GaAl3N2As2 (space group R3m), Si substituting for N (next to 3 Al and 1 Ga), 1 in 8 | PET-OMAD-S (machine-learned potential) | substitutional energy: 2.04 eV
Zn₃In₂S₆ (space group P3m1, No. 156), Al-for-Zn substitution (site 3 of 3), substituted fraction x = 1/9 | vdW-DF-cx (remark: doubtful: it includes the strain energy of another functional's geometry) | substitutional energy: 0.47 eV
AgAlTe₂ (space group R3m, No. 160), Sn-for-Al substitution, substituted fraction x = 1/7 | PET-OMat-S (machine-learned potential) | substitutional energy: 0.09 eV
olivine-type Mg₂SnS₄, Na-for-Mg substitution (site 1 of 2), substituted fraction x = 1/8 | MACE-MPA-0 (machine-learned potential) | substitutional energy: 1.47 eV